DFT results

Formula  Symmetry  Case  experiment  Method  Remark  Result
Mg2V3O8  C2/m, monoclinic  +3% biaxial strain in the (001) plane  -  HSE06 hybrid DFT  -  unit-cell parameter a 10.88 Å; length of lattice vector b 5.877 Å; unit-cell parameter c 4.725 Å; volumetric mass density 3.980 g/cc; average nearest-neighbor distance ⟨dNN⟩ 1.860 Å; minimum first-shell distance around V 1.798 Å
HfZrTiNi4As3P  Pm, monoclinic  +1% biaxial strain in the (001) plane  -  r2SCAN meta-GGA  -  unit-cell parameter a 6.330 Å; length of lattice vector b 3.746 Å; unit-cell parameter c 7.079 Å; volumetric mass density 7.997 g/cc; average nearest-neighbor distance ⟨dNN⟩ 2.421 Å; minimum first-shell distance around As 2.362 Å
Fe3Sn2  R-3m  -3% biaxial strain in the (0001) plane  unstrained Fe3Sn2 (rhombohedral, R-3m): a = 5.344, c = 19.845 Å  GGA-PBEsol  -  unit-cell parameter a 5.091 Å; unit-cell parameter c 19.77 Å; volumetric mass density 9.095 g/cc; average nearest-neighbor distance ⟨dNN⟩ 2.532 Å; minimum first-shell distance around Fe 2.476 Å; distance from iron to the furthest atom in its first coordination sphere 2.732 Å
Hf3Fe  Cmcm  +1% biaxial strain in the (001) plane  -  r2SCAN meta-GGA  -  unit-cell parameter a 3.251 Å; length of lattice vector b 10.93 Å; unit-cell parameter c 8.658 Å; volumetric mass density 12.77 g/cc; average nearest-neighbor distance ⟨dNN⟩ 2.565 Å; minimum first-shell distance around Hf 2.548 Å
Ge2Bi2Se5  -  2D sheet  -  HSE06 hybrid DFT  -  unit-cell parameter a 4.066 Å; average nearest-neighbor distance ⟨dNN⟩ 2.826 Å; thickness between the outermost atoms 13.47 Å; minimum first-shell distance around Ge 2.823 Å; distance from germanium to the furthest atom in its first coordination sphere 2.841 Å
PbCd2SeTe2  P3m1, trigonal  at 1 GPa  -  HSE06 hybrid DFT  -  unit-cell parameter a 4.542 Å; unit-cell parameter c 23.97 Å; volumetric mass density 5.943 g/cc; average nearest-neighbor distance ⟨dNN⟩ 2.804 Å; minimum first-shell distance around Te 2.786 Å; distance from tellurium to the furthest atom in its first coordination sphere 3.234 Å
Sn4Ge2S3Te3  P2/m, monoclinic  at 3 GPa  -  r2SCAN meta-GGA  -  unit-cell parameter a 7.230 Å; length of lattice vector b 4.117 Å; unit-cell parameter c 10.38 Å; volumetric mass density 5.909 g/cc; average nearest-neighbor distance ⟨dNN⟩ 2.808 Å; minimum first-shell distance around S 2.694 Å
InB3N3P  Amm2  at 4 GPa  -  GGA-PBEsol  -  unit-cell parameter a 2.595 Å; length of lattice vector b 8.286 Å; unit-cell parameter c 9.592 Å; volumetric mass density 3.547 g/cc; average nearest-neighbor distance ⟨dNN⟩ 1.558 Å; minimum first-shell distance around In 2.193 Å
Sc2W2BC2  P1, triclinic  +1.6% biaxial strain in the (001) plane  -  r2SCAN meta-GGA  -  unit-cell parameter a 5.849 Å; length of lattice vector b 6.482 Å; unit-cell parameter c 6.383 Å; volumetric mass density 8.523 g/cc; average nearest-neighbor distance ⟨dNN⟩ 2.156 Å; minimum first-shell distance around C 2.053 Å
ZrTiSnS6  R3, rhombohedral  +1% biaxial strain in the (0001) plane  -  HSE06+D3  -  unit-cell parameter a 6.260 Å; unit-cell parameter c 17.92 Å; volumetric mass density 3.688 g/cc; average nearest-neighbor distance ⟨dNN⟩ 2.470 Å; minimum first-shell distance around Ti 2.443 Å; distance from titanium to the furthest atom in its first coordination sphere 2.443 Å
A15 V3Ir  Pm-3n  -  a = 4.79 Å (A15)  r2SCAN meta-GGA  -  unit-cell parameter a 4.761 Å; volumetric mass density 10.62 g/cc; average nearest-neighbor distance ⟨dNN⟩ 2.451 Å
manganese ditelluride  R-3m, rhombohedral  -  MnTe2 (Pa-3): density = 6.15 g/cm³ (from lattice constant)  rev-vdW-DF2  -  unit-cell parameter a 3.766 Å; unit-cell parameter c 37.07 Å; volumetric mass density 6.786 g/cc; average nearest-neighbor distance ⟨dNN⟩ 2.664 Å; minimum first-shell distance around Mn 2.660 Å; distance from manganese to the furthest atom in its first coordination sphere 2.672 Å
Sc5InGaN7  R3m  -  -  r2SCAN meta-GGA  -  unit-cell parameter a 3.184 Å; unit-cell parameter c 54.28 Å; volumetric mass density 5.303 g/cc; average nearest-neighbor distance ⟨dNN⟩ 2.236 Å
V6Fe11B5  C2/m, monoclinic  -  -  GGA-PBE  -  unit-cell parameter a 10.75 Å; length of lattice vector b 7.497 Å; unit-cell parameter c 6.522 Å; lattice parameter β (conventional cell) 120.4 °
Ru7Ga3  C2/m, monoclinic  -  -  r2SCAN meta-GGA  -  unit-cell parameter a 12.51 Å; length of lattice vector b 4.343 Å; unit-cell parameter c 5.210 Å; volumetric mass density 11.09 g/cc; average nearest-neighbor distance ⟨dNN⟩ 2.547 Å; lattice parameter β (conventional cell) 104.1 °
Ag5Al2  I4/mmm, tetragonal  at 7.5 GPa  -  r2SCAN meta-GGA  doubtful: the k-mesh, or the interpolation on it, may be too coarse  unit-cell parameter a 3.126 Å; unit-cell parameter c 22.30 Å
Mn3Fe2Ni2  Imm2, orthorhombic  -  -  GGA-PBEsol  doubtful  unit-cell parameter a 2.454 Å; length of lattice vector b 3.481 Å; unit-cell parameter c 17.29 Å; volumetric mass density 8.857 g/cc; average nearest-neighbor distance ⟨dNN⟩ 2.428 Å; minimum first-shell distance around Ni 2.419 Å
Zr3In2S6  C2/m, monoclinic  -2.25% biaxial strain in the (010) plane  -  r2SCAN meta-GGA  -  unit-cell parameter a 6.150 Å; length of lattice vector b 10.99 Å; unit-cell parameter c 7.760 Å; volumetric mass density 4.565 g/cc; average nearest-neighbor distance ⟨dNN⟩ 2.652 Å; minimum first-shell distance around S 2.574 Å
Cu3Au-type Pt3Sn  -  -2% uniaxial strain along [111]  unstrained Pt3Sn (Cu3Au type (L1_2), Pm-3m): a = 3.998 Å (from Sn-rich two-phase alloys, X-ray diffraction)  r2SCAN meta-GGA  -  unit-cell parameter a 4.019 Å; volumetric mass density 18.02 g/cc; average nearest-neighbor distance ⟨dNN⟩ 2.816 Å; minimum first-shell distance around Pt 2.816 Å; distance from platinum to the furthest atom in its first coordination sphere 2.868 Å; mean transverse normal strain 0.749 %
YCrFeCoC  Pmmm, orthorhombic  -4.5% biaxial strain in the (001) plane  -  GGA-PBEsol  -  unit-cell parameter a 3.713 Å; length of lattice vector b 3.717 Å; unit-cell parameter c 4.068 Å; volumetric mass density 7.918 g/cc; average nearest-neighbor distance ⟨dNN⟩ 2.046 Å; minimum first-shell distance around C 1.856 Å
LaIrCoSi2  I-4m2  -  -  r2SCAN meta-GGA  -  unit-cell parameter a 4.039 Å; unit-cell parameter c 10.37 Å; volumetric mass density 8.761 g/cc; average nearest-neighbor distance ⟨dNN⟩ 2.520 Å
manganese tetraboride  Pnnm, orthorhombic  +3% biaxial strain in the (100) plane  unstrained MnB4 (monoclinic): density = 4.45 g/cm³ (theoretical density from lattice)  GGA-PBEsol  -  unit-cell parameter a 4.518 Å; length of lattice vector b 5.498 Å; unit-cell parameter c 3.008 Å; volumetric mass density 4.364 g/cc; average nearest-neighbor distance ⟨dNN⟩ 1.810 Å; minimum first-shell distance around B 1.752 Å
distrontium stannate  P2_1/c, monoclinic  -  -  r2SCAN meta-GGA  -  unit-cell parameter a 6.112 Å; length of lattice vector b 7.483 Å; unit-cell parameter c 11.16 Å; volumetric mass density 5.138 g/cc; average nearest-neighbor distance ⟨dNN⟩ 2.105 Å; lattice parameter β (conventional cell) 114.9 °
InAuAs2  C2/m  +0.8% biaxial strain in the (001) plane  -  r2SCAN meta-GGA  -  unit-cell parameter a 11.67 Å; length of lattice vector b 3.715 Å; unit-cell parameter c 4.364 Å; volumetric mass density 8.497 g/cc; average nearest-neighbor distance ⟨dNN⟩ 2.598 Å; minimum first-shell distance around As 2.489 Å